Calculated properties

| Compound | System | Functional | Remark | Intensity-weighted harmonic frequency ΣI_iω_i/ΣI_i [cm-1] |
|---|---|---|---|---|
| α-cristobalite SiO<sub>2</sub>(101) with a single-silanol density of 4.9 nm⁻² | band of the rock of CH3 bonded to Si (the highest in wavenumber of 3 such; 3 modes per cell) at the reacting site before the step O-SiMe3* + SiH(NMe2)3 → O-SiH(NMe2)2* + SiMe3(NMe2) (earlier: SiMe3(NMe2) binds at O-H and loses NMe2 as HNMe2), 1.6 nm² supercell | rev-vdW-DF2 | such values missed their lab check in r2SCAN+rVV10 | 841 |